Computed values

We ran r²SCAN on a neutral B interstitial in Re2N [P63/mmc] (24-atom cell, N-rich) (remark: doubtful: it includes the strain energy of another functional's geometry) and found that its E_f is 2.5 eV.